amorphous In-Zn oxide (In:Zn = 1:3), Zn atom (bonded to 4 O; 3.88 Å from the defect) at an O vacancy holding one H (charge +1; as H on metal; the missing O was bonded to 3 In and 1 Zn; nearest metals In at 2.0 Å, In at 2.3 Å, Zn at 2.6 Å, In at 2.7 Å and In at 3.6 Å) | r2SCAN (remark: not checked against measurements; a learned potential made the glass; without the cell's charged background, about 0.2 eV higher per unit of positive charge; with the core hole its sign may differ) | initial-state Zn 1s binding-energy shift (relative to its element's mean in the defect-free film) -0.09 eV | initial-state Zn 1s binding-energy shift (relative to the same atom without the defect) 0.05 eV
Mn at the coincidence interface of Ru(0001) with two sheets of graphene, solute density one per 0.82 nm², 13:16 coincidence cell, 13.9° rotation, graphene strained by -1% and -1% | rev-vdW-DF2 (remark: the same calculation in r2SCAN missed its lab check; an idealized interface, with no sites tried inside the graphene) | Rice-Wang change in the work of separation per solute atom (negative if embrittling) (solute on the graphene fracture surface) 4.02 eV
[Cu(C$_{6}$H$_{6}$NO$_{6}$)(H$_{2}$O)$_{2}$]⁻ anion in water, octahedral, doublet, ligand bound by 1 amine N and 3 carboxyl O; ligand, in any protonation state: nitrilotriacetate | ωB97M-V/SMD//B3LYP-D4 with no outer waters | lowest Wiberg bond order from Cu to the ligand's carboxyl O 0.08 | highest Wiberg bond order from Cu to the ligand's carboxyl O 0.21 | Wiberg bond order from Cu to the ligand's amine N 0.22 | lowest Wiberg bond order from Cu to water 0.05 | highest Wiberg bond order from Cu to water 0.15
MgZnO$_{2}$, Pmc2₁ phase, with 6.25% of Mg replaced by Nb (1.3 × 10^21 cm^-3), ordered alloy, periodic dopants in charge state q = 0, undoped lattice parameters from r2SCAN, w/o SOC | TASK on r2SCAN geometries (remark: not checked against measurements) | shift of the valence band edge on doping (aligned at the host's cores) -0.055 eV | spectral weight kept by the valence band edge 93 % | share of the valence band edge on Nb 0.3 % | spin splitting of the valence band edge (minority minus majority) 0.007 eV | shift of the conduction band edge on doping (aligned at the host's cores) -0.152 eV | spectral weight kept by the conduction band edge 95 %